Calculated properties

crystal, symmetry, expt., method, result
PbZrO3, Cm, "PbZrO3 (Pbam): electronic permittivity = 4.8, refractive index = 2.18 (at 589 nm, middle principal value)", DFT (LDA), mean electronic relative permittivity 6.115; long-wavelength refractive index (mean over directions) 2.473
Zn5S2Te3, R3m, -, PET-OMat-S (machine-learned potential), volume 25.7 Å³ per atom
BaHfP2, R-3m, -, DFT-r2SCAN, lowest optical phonon at the zone centre (negative if imaginary) 82.73 cm⁻¹
Cs2MgSiS4, I-42m, -, DFT-PBEsol, elastic constant C13 6.69 GPa; elastic constant C33 109.2 GPa; elastic constant C44 6.94 GPa; Poisson's ratio (Hill average) 0.305; longitudinal speed of sound in a polycrystal 3.510 km/s; transverse speed of sound in a polycrystal 1.860 km/s
CaSc2ZrO6, R-3, -, DSH, computed band gap 7.87 eV
Sr3N2, P-3m1, -, DFT (LDA), density of states within about 0.2 eV of the Fermi level 0.828 states/eV per atom
Mg3O2Se, Immm, -, DFT-PBEsol, electron effective mass 0.22 electron masses
BaPdAgCd, R3m, -, TPSS, formation energy -0.33 eV per atom